Simulation summary

Ag2TlBSe4 (I-4)
functional: DFT-HSE06
calculated direct gap E_g,dir: 1.032 eV